Simulation summary

| Formula | Space group | System | Functional | Remark | Total magnetic moment per cell [μB] | Maximum spin magnetic moment on a single atom [μB] |
|---|---|---|---|---|---|---|
| CaAsSe3 | P1 | C substituting for As (site 1 of 2), 1 in 6 | GGA-PBEsol | - | 1 | 0.223 |
| ordered Cs₀.₅Na₀.₅PbBr₃ | R3, rhombohedral | neutral sodium interstitial, 30-atom simulation cell | r²SCAN | doubtful: the moment doesn't fit the electron count, so bands are partly filled on this k-mesh | 0.778 | 0.105 |
| yavapaiite-type SrGeP₂O₈ | C2/m, monoclinic | tin at the phosphorus position, 1-in-8 replacement | r²SCAN | - | 1 | 0.706 |
| Zn₂SiO₄-V | Imma, orthorhombic | bismuth at the silicon position, 1-in-4 replacement | BLYP | - | 0.904 | 0.232 |
| VZrSi₂O₇ | C2, monoclinic | neutral oxygen vacancy (site 3 of 4), 33-atom simulation cell | EV93 | - | 9.002 | 2.548 |
| PtSnS₄ | P-3m1, trigonal | neutral hydrogen at an interstitial site, 36-atom simulation cell | LDA | doubtful | 0.004 | 0.001 |
| ordered K₁.₅Na₀.₅FeO₄ | P-3m1, trigonal | ruthenium at the iron position, 1-in-6 replacement | GGA-PBEsol | - | 12 | 1.240 |
| AgRuF₆ | R-3, rhombohedral | neutral silver interstitial, 32-atom simulation cell | AM05 | - | 11 | 1.794 |
| CdZnS2 | Cm | neutral Cd vacancy (site 2 of 2), 32-atom cell | GGA-PBEsol | doubtful: the moment doesn't fit the electron count, so bands are partly filled on this k-mesh | 0.822 | 0.129 |
| triclinic CuWO4 | P-1 | Sc substituting for W, 1 in 4 | AM05 | not the ground state; doubtful: the moment doesn't fit the electron count, so bands are partly filled on this k-mesh | 1.831 | 0.698 |
| ZnBeSeTe | R3m, rhombohedral | bismuth at the selenium position, 1-in-7 replacement | r²SCAN | - | 1 | 0.256 |
| MoZnO₄ | P2/c, monoclinic | germanium at the molybdenum position, 1-in-4 replacement | r²SCAN+rVV10 | - | 2 | 0.739 |
| SrO₆Br₂ | Cc, monoclinic | nitrogen at the oxygen position (site 6 of 6), 1-in-24 replacement | r²SCAN+rVV10 | - | 1 | 0.601 |
| rock-salt PbSe | Fm-3m | Pt substituting for Pb, 6.25% Pt | r²SCAN+rVV10 | doubtful | 2 | 0.862 |
| Ba₄SbBr₅ | C2/m, monoclinic | selenium at the bromine position (3-fold site), 1-in-15 replacement | GGA-PBEsol | - | 1 | 0.250 |
| VSnInBr₆ | P312, trigonal | mercury at the indium position, 1-in-6 replacement | r²SCAN | - | 11.01 | 2.262 |
| Ga3AlN3P | Pm | Zn substituting for Ga (site 1 of 3), 1 in 12 | r²SCAN+D3(BJ)-ATM | doubtful | 0.233 | 0.034 |
| benitoite-type BaSi₄O₉ | - | cadmium at the silicon position (6-fold site), 1-in-8 replacement | r²SCAN+rVV10 | - | 2 | 0.241 |
| NbGaBa₂O₆ | P4/mmm, tetragonal | neutral barium vacancy, 30-atom simulation cell | GGA-PBEsol | doubtful: the moment doesn't fit the electron count, so bands are partly filled on this k-mesh | 1.493 | 0.244 |
| wurtzite GaAs | P63mc | Pt substituting for Ga, 2.78% Pt | r²SCAN | doubtful | 0.500 | 0.103 |
| Mn₂InBiO₆ | R3, rhombohedral | antimony at the bismuth position, 1-in-4 replacement | r²SCAN-L | - | 34 | 4.397 |
| Al₄NP₂As | Pmm2, orthorhombic | neutral nitrogen vacancy, 32-atom simulation cell | r²SCAN | - | 0.998 | 0.050 |
| HfMnF₆ | Fm-3m, cubic | yttrium at the hafnium position, 1-in-4 replacement | GGA-PBEsol | - | 19 | 4.366 |
| AgNCO | Cmcm, orthorhombic | silicon at the oxygen position, 1-in-8 replacement | r²SCAN+D3(BJ) | - | 2 | 0.168 |
| Cu₃Gd₃Sb₄ | I-43d, cubic | neutral gadolinium vacancy, 40-atom simulation cell | GGA-PBEsol | doubtful | 75.55 | 6.936 |
| GeSb₂Te₄ | R3m, rhombohedral | molybdenum at the germanium position, 1-in-4 replacement | r²SCAN | doubtful: the moment doesn't fit the electron count, so bands are partly filled on this k-mesh | 3.519 | 2.377 |
| CrS2 | Pa-3 | Cl substituting for S, 12.5% Cl | HSEsol | - | 9.002 | 3.028 |
| CaPS3 | P21/c | I substituting for S (site 3 of 3), 1 in 24 | r²SCAN+rVV10 | - | 1 | 0.230 |
| Ag2Cr2SiS6 | C2/m | I substituting for S (3-fold site), 1 in 18 | GGA-PBEsol | not the ground state | 17 | 2.590 |
| HfGe₂Si₃N₈ | C2/m, monoclinic | indium at the silicon position (6-fold site), 1-in-6 replacement | GGA-PBEsol | doubtful | 0.129 | 0.024 |
| ZrHfN₂O | I4mm, tetragonal | neutral zirconium vacancy, 25-atom simulation cell | TASK | - | 4.004 | 0.530 |
| MnZnTi2O6 | R3 | Cd substituting for Zn, 1 in 4 | r²SCAN | - | 20 | 4.259 |